Simulation summary

Compound & Space group & Functional & Bulk modulus [GPa] \\
\hline
WHf2SnS8 & C2/m & PET-OMAD-S (machine-learned potential) & 32 \\